SiH(NMe2)3 adsorbed on TiN(111), with a full layer of O in the places of the next N (adsorbed as the whole molecule, 1.08 per square nanometre) was studied in vdW-DF2 (remark: not checked against measurements; an idealized termination; at best metastable, as a reacted form is lower in r2SCAN+rVV10; a bond of the surface opens), where its adsorption energy (negative if bound) equals -1.81 eV.

Within r2SCAN+rVV10, HBr/GaN(10$\bar{1}$0), clean surface (adsorbed as the whole molecule, 1.01 per square nanometre) (remark: not checked against measurements; at best metastable, as a reacted form is lower in r2SCAN+rVV10) is found to have an adsorption energy (negative if bound) of -0.64 eV.

Within ωB97M-V//r2SCAN+rVV10, SF$_6$ adsorbed on the fluorinated m-HfO$_2$($\bar{1}$11) surface with a surface F density of 18.3 nm⁻² (adsorbed as the whole molecule, 0.76 per square nanometre) (remark: not checked against measurements; the surface is metastable, as it has a lower form) is found to have an adsorption energy (negative if bound) of -0.34 eV.

Within HSE06-D3//r2SCAN+rVV10, Hf(NEt2)4 adsorbed on β-Si3N4(0001) with 6.0 NH2 and 6.0 NH per nm² (adsorbed as the whole molecule, 0.67 per square nanometre) (remark: not checked against measurements) is found to have an adsorption energy (negative if bound) of -1.07 eV.

BMe3 adsorbed on bare Cu(111) (coverage 1.14 per nm², intact) was studied in rev-vdW-DF2 (remark: the same calculation in r2SCAN+rVV10 missed its lab check), where its adsorption energy (negative if bound) equals -0.35 eV.

HCHO adsorbed on Al-terminated θ-CuAl2(001) was studied in optB88-vdW//rev-vdW-DF2 (remark: the same calculation in rev-vdW-DF2 missed its lab check), where its adsorption energy (negative if bound) equals -2.63 eV and its formation energy (against CH4(g), H2O(g) and H2(g)) equals -0.36 eV.

Within rev-vdW-DF2//r2SCAN+rVV10, OH adsorbed on amorphous SiO2 with 4.1 OH per nm² (coverage 0.69 per nm², intact) (remark: the same calculation in r2SCAN+rVV10 missed its lab check; distant slab atoms move, so it may depend on the cell's size; one small patch, and a learned potential made the glass; the surface is metastable, as it has a lower form; a bond of the surface opens) is found to have an adsorption energy (negative if bound) of -1.03 eV.

Within HSE06-D3//r2SCAN+rVV10, GaEt3 adsorbed on bare Si(100), with buckled dimers (p(2×2)) (adsorbed as the whole molecule, 0.85 per square nanometre) (remark: the same calculation in r2SCAN+rVV10 missed its lab check; at best metastable, as a reacted form is lower in r2SCAN+rVV10) is found to have an adsorption energy (negative if bound) of -1.46 eV.